crystal	case	functional	remark	result
adsorbate-free MgO(100)	one impact of a neutral 35 eV Ar atom, incident along the normal, aimed at a point 0.1 Å from the highest Mg atom, on a line that passes 0.10 Å from Mg at the top and 0.09 Å from O 2.1 Å below the top, slab at 0 K, at the moment of the greatest force on the projectile	r2SCAN molecular dynamics	the total energy wasn't well conserved; one trajectory, not a mean	kinetic energy (KE) of the impinging particle 12.09 eV
bare silicon (100) with p(2×2) dimer buckling	one impact of a neutral 25 eV Ar atom, off-normal angle 75°, line of incidence missing the top Si by 1.56 Å and Si at 0.7 Å below the top by 1.55 Å, substrate at 0 K, z measured downward from the highest host atom, z < 0 above	r2SCAN molecular dynamics	one trajectory, not a mean	projectile kinetic energy Ek at time 180.9 fs 20.07 eV
bare α-quartz SiO2(0001), closed by siloxane bridges	one impact of a neutral 50 eV Ar atom, incident along the normal, on a line that passes 1.66 Å from O at the top and 1.59 Å from O 0.2 Å below the top, slab at 0 K, depths below the host's highest atom, negative above it	r2SCAN molecular dynamics	the total energy wasn't well conserved; one trajectory, not a mean	projectile kinetic energy Ek at time 549.8 fs 0.02 eV
reconstructed β-Si3N4(0001) surface, free of adsorbates	one impact of a neutral 25 eV Br atom, θ = 0°, aim point 0.1 Å from the topmost Si, impact parameter 0.10 Å to an Si 0.6 Å below the top and 1.66 Å to an N at the top, T = 0 K, depth positive below the host's top atom, negative above	r2SCAN molecular dynamics	one trajectory, not a mean	projectile kinetic energy Ek at time 1.2 fs 25.21 eV; projectile kinetic energy Ek at time 9.2 fs 25.38 eV; projectile kinetic energy Ek at time 17.2 fs 25.54 eV; projectile kinetic energy Ek at time 25.3 fs 23.54 eV; projectile kinetic energy Ek at time 32.4 fs 11.60 eV; projectile kinetic energy Ek at time 36.4 fs 4.92 eV
GaN(0001) with 0.75 ML Cl (three per four top-layer Ga atoms)	one impact of a neutral 15 eV Ar atom, θi = 0°, aim point 0.1 Å off the centre of the largest gap between the top atoms, impact parameters 0.89 Å to Ga (0.1 Å below the top) and 0.96 Å to N (0.7 Å below the top), T = 0 K, depth zero at the host's topmost atom and positive inward	r2SCAN molecular dynamics	one trajectory, not a mean	projectile kinetic energy Ek at time 53.5 fs 2.87 eV; projectile kinetic energy Ek at time 59.1 fs 1.88 eV; projectile kinetic energy Ek at time 101.2 fs 1.86 eV; projectile kinetic energy Ek at time 143.3 fs 2.21 eV; projectile kinetic energy Ek at time 162.9 fs 2.36 eV; projectile kinetic energy Ek at time 202.2 fs 2.48 eV
substrate-free graphene	one impact of a neutral 25 eV Ar atom, incident along the normal, aimed at a point 0.1 Å from the highest C atom, on a line that passes 0.10 Å from C at the top and 1.36 Å from C at the top, slab at 0 K, depths below the host's highest atom, negative above it	r2SCAN molecular dynamics	one trajectory, not a mean	projectile kinetic energy Ek at time 1.2 fs 25.03 eV; projectile kinetic energy Ek at time 7.1 fs 24.80 eV; projectile kinetic energy Ek at time 13.1 fs 22.72 eV; projectile kinetic energy Ek at time 19.8 fs 14.13 eV; projectile kinetic energy Ek at time 23.1 fs 8.95 eV; projectile kinetic energy Ek at time 33.3 fs 0.88 eV